First-principles data

| Formula | Space group | Case | Theory | Remark | a_iso(⁷³Ge) [MHz] | Anisotropic ⁷³Ge hyperfine coupling constant b (A∥ = a + 2b) [MHz] |
|---|---|---|---|---|---|---|
| zinc-blende SiGe | F-43m | P on Ge's site next to a vacancy of Si, an ordered alloy, charge -2, spin 1/2, about Cs symmetry, nucleus: Ge with 3 Si at 2.42 to 2.47 Å, with the most spin, mean of 2 alike | DFT-HSE06 | the isotropic part lacks core polarization | -215 | -8.22 |
| rutile germanium dioxide | - | vacancy on the Ge sublattice, charge -1, spin 1/2, about Cs symmetry, nucleus: Ge with 6 O at 1.77 to 1.96 Å, 3.48 Å from the atom with the most spin, mean of 2 alike | r2SCAN on HSE06 geometries | the state is in doubt; the isotropic part lacks core polarization | -1.07 | -0.14 |
| diamond-cubic Ge | Fd-3m | vacancy of Ge next to interstitial O, at the measured lattice, charge -1, spin 1/2, about Cs symmetry, nucleus: Ge with 4 Ge at 2.45 to 2.49 Å, 4.3 Å from the atom with the most spin | PBEsol on HSE06 geometries | probably depends on the cell's size; sensitive to the k-mesh; the isotropic part lacks core polarization | -10.7 | -1.48 |
| α-quartz silica | - | O–Ge defect pair (O(i)–Ge(Si)), charge +2, spin 1, about C1 symmetry, nucleus: Ge with 4 O at 1.69 to 1.91 Å, part of the defect, 3.3 Å from the atom with the most spin | DFT-HSE06 | the isotropic part lacks core polarization | 0.24 | -0.07 |
| beta-Si3N4 | P63/m | Ge on Si's site next to O on N's site, charge 0, spin 1/2, on the N site with 3 Si at a mean 1.73 Å, about Cs symmetry, nucleus: Ge with 3 N at 1.84 to 1.86 Å, part of the defect and with the most spin | PBEsol on HSE06 geometries | this charge is never the stable one; the isotropic part lacks core polarization | -495 | -19.4 |
| alpha-alumina | - | vacancy–Ge defect pair (V(O)–Ge(Al)), charge 0, spin 1/2, about C1 symmetry, nucleus: Ge with 3 O at 1.95 to 2.20 Å, part of the defect and with the most spin | DD-PBE0 on HSE06 geometries | the isotropic part lacks core polarization | -858 | -5.34 |
| diamond cubic silicon | Fd-3m | Zn–Ge defect pair (Zn(Si)–Ge(Si)), charge -1, spin 1/2, about Cs symmetry, nucleus: Ge with 3 Si at 2.38 to 2.39 Å and 1 Zn at 2.55 Å, part of the defect and with the most spin | r2SCAN on HSE06 geometries | sensitive to the k-mesh; the isotropic part lacks core polarization | -46.6 | -16.2 |